First-principles data

formula  symmetry  method  energy gain of the FM state over the most stable alternative spin configuration [meV per magnetic atom]
BaRu₂O₆  F222  r2SCAN+rVV10  -93